First-principles data

Formula, Symmetry, Case, Theory, Remark, Result
trigonal Nb2CSe2, P-3m1, -, HSE06+D3(BJ), -, density of states within about 0.4 eV of the Fermi energy 0.170 states/eV per atom
orthorhombic Nb3As2P, Imm2, "neutral P antisite on the As site (site 2 of 3), 36 atoms/cell", HSE12, -, density of states within about 0.4 eV of the Fermi energy 0.151 states/eV per atom
rhombohedral Al4HfZr2C6, R-3m, "neutral vacant C site (next to 3 Al and 3 Zr), 52 atoms/cell", GGA-PBEsol, -, density of states within about 0.4 eV of the Fermi energy 0.164 states/eV per atom
Heusler NbCo2Al, -, "neutral H in an interstitial position, 32 atoms/cell", r²SCAN, -, density of states within about 0.4 eV of the Fermi energy 0.197 states/eV per atom; total spin moment per cell 17 μB; largest local spin magnetic moment μ_spin 1.246 μB
cubic TaTi3C4, Pm-3m, "Ge atom occupying a C lattice site (next to 2 Ta and 4 Ti), 1 in every 16 substituted", HSE, -, density of states within about 0.4 eV of the Fermi energy 0.206 states/eV per atom
trigonal Ta2NbWS8, P3m1, -, r2SCAN+SOC, -, density of states within about 0.4 eV of the Fermi energy 0.481 states/eV per atom
orthorhombic Ru5Pt3, Cmm2, "neutral Pt antisite on the Ru site (next to 6 Pt and 6 Ru), 32 atoms/cell", GGA-PBEsol, -, density of states within about 0.4 eV of the Fermi energy 1.222 states/eV per atom
B13C2, R-3m, "Br substituting for B (next to 2 C), 1 in 26", BEEF-vdW, -, density of states within about 0.4 eV of the Fermi energy 0.181 states/eV per atom
Hf4AlGe7, C2, "Zn substituting for Al, 1 in 4", SOGGA11, -, density of states within about 0.4 eV of the Fermi energy 0.236 states/eV per atom
tetragonal Mg2TiSn, P4/mmm, "Cd atom occupying a Mg lattice site, 1 in every 16 substituted", r²SCAN, -, density of states within about 0.4 eV of the Fermi energy 0.582 states/eV per atom
Sc3Rh2PdGa3, P31m, "neutral Ga-on-Rh antisite, 27-atom cell", HSE, -, density of states within about 0.4 eV of the Fermi energy 0.491 states/eV per atom
monoclinic Al4Zr2C5, C2/m, "In atom occupying an Al lattice site (site 1 of 2), 1 in every 12 substituted", r²SCAN, -, density of states within about 0.4 eV of the Fermi energy 0.152 states/eV per atom
tetragonal Si6C, I-4m2, -, r²SCAN, -, density of states within about 0.4 eV of the Fermi energy 0.036 states/eV per atom
L12 TiCo3, -, "W atom occupying a Ti lattice site, 1 in every 8 substituted", optB88-vdW, -, density of states within about 0.4 eV of the Fermi energy 1.283 states/eV per atom; largest local spin magnetic moment μ_spin 0.000 μB
tetragonal CrPd9Ag2, P4/mmm, "Cd atom occupying a Pd lattice site (site 1 of 4), 1 in every 18 substituted", HSE, not the ground state, density of states within about 0.4 eV of the Fermi energy 0.483 states/eV per atom; electron spin polarization in an energy window around E_F 34.60 %; largest local spin magnetic moment μ_spin 3.707 μB
orthorhombic TaPd2, Immm, -, r2SCAN-L, -, density of states within about 0.4 eV of the Fermi energy 0.587 states/eV per atom
hexagonal Sc5Si3, P63/mcm, -, r²SCAN, -, density of states within about 0.4 eV of the Fermi energy 0.601 states/eV per atom
trigonal CsNaCd2Sb2, P-3m1, "Ge atom occupying a Sb lattice site, 1 in every 8 substituted", r²SCAN, -, density of states within about 0.4 eV of the Fermi energy 0.277 states/eV per atom
NbPd14Zn, P4/mmm, -, vdW-DF3-opt2, -, density of states within about 0.4 eV of the Fermi energy 1.028 states/eV per atom
hexagonal MoAl5, P6322, "Li atom occupying an Al lattice site (site 2 of 3), x_Li = 2.5%", HISS, -, density of states within about 0.4 eV of the Fermi energy 0.132 states/eV per atom
Rh2Ni2AsP, P4mm, "Sb substituting for As, 1 in 4", AM05, -, density of states within about 0.4 eV of the Fermi energy 0.250 states/eV per atom
tetragonal BaScAs, P4/nmm, "Pb atom occupying an As lattice site, 1 in every 8 substituted", r2SCAN+SOC, -, density of states within about 0.4 eV of the Fermi energy 0.932 states/eV per atom
tetragonal Pd2Ni2GeTi, P4mm, -, HSE, "doubtful: the average over energy may be far from the value at the Fermi level itself, and can even change the other way", density of states within about 0.4 eV of the Fermi energy 0.341 states/eV per atom
tetragonal ordered RuGe0.125Si0.875, P4/mmm, "Sb atom occupying a Si lattice site (site 5 of 5), x_Sb = 14.3%", HSE, -, density of states within about 0.4 eV of the Fermi energy 0.166 states/eV per atom
tetragonal PaP2, P4/nmm, -, TPSS, -, density of states within about 0.4 eV of the Fermi energy 0.687 states/eV per atom
triclinic Sc3S4, P-1, "P atom occupying a S lattice site (4-fold site), 1 in every 16 substituted", r²SCAN, -, density of states within about 0.4 eV of the Fermi energy 0.269 states/eV per atom
orthorhombic Ag2MnSbSe4, Pmn21, "Bi atom occupying a Se lattice site (site 1 of 3), x_Bi = 6.25%", r²SCAN, -, density of states within about 0.4 eV of the Fermi energy 0.245 states/eV per atom; electron spin polarization in an energy window around E_F 49.84 %; total spin moment per cell 16.15 μB; largest local spin magnetic moment μ_spin 4.145 μB
orthorhombic Al, Immm, "substitutional Ir atom, 1 in every 48 substituted", r²SCAN, -, density of states within about 0.4 eV of the Fermi energy 0.364 states/eV per atom
tetragonal Pd2AgSn, P4/mmm, "Au atom occupying a Pd lattice site (next to 8 Pd and 4 Sn), 1 in every 16 substituted", HISS, -, density of states within about 0.4 eV of the Fermi energy 0.371 states/eV per atom
trigonal NiCuAl3, P3m1, -, LDA, -, density of states within about 0.4 eV of the Fermi energy 0.203 states/eV per atom
monoclinic Sc4AsSb2Bi, P2/m, -, GGA-PBEsol, -, density of states within about 0.4 eV of the Fermi energy 0.223 states/eV per atom
rhombohedral Ca2Mg3Ga, R-3m, "Sn atom occupying a Ga lattice site, 1 in every 4 substituted", HSE, -, density of states within about 0.4 eV of the Fermi energy 0.503 states/eV per atom